Calculations on TiInP2 (space group P4/mmm) with SevenNet-l3i5 (machine-learned potential) yield a C44 of 29.92 GPa, a ν (Hill average) of 0.310, a longitudinal wave velocity of the polycrystalline aggregate of 5.387 km s⁻¹, a S-wave velocity of the polycrystalline material of 2.829 km s⁻¹ and an elastic-constant Debye temperature TD of 355.5 K.
Calculations on NaHgP (space group P63mc) with PBEsol yield a C44 of 4.33 GPa and a ν (Hill average) of 0.323.
With PET-OMat-S (machine-learned potential), we obtain for In₃P₂As (space group No. 119) a C44 of 38.99 GPa, a ν (Hill average) of 0.270, a Vickers hardness HV from an empirical formula of 4.435 GPa, a longitudinal wave velocity of the polycrystalline aggregate of 4.383 km s⁻¹, a S-wave velocity of the polycrystalline material of 2.462 km s⁻¹ and an elastic-constant Debye temperature TD of 270.3 K.
Calculations on GaNiLiCl₆ (space group No. 163) with MACE-MPA-0 (machine-learned potential) (remark: not the ground state) yield a C44 of 21.79 GPa, a ν (Hill average) of 0.297, a longitudinal wave velocity of the polycrystalline aggregate of 4.654 km s⁻¹, a S-wave velocity of the polycrystalline material of 2.499 km s⁻¹ and an elastic-constant Debye temperature TD of 307.2 K.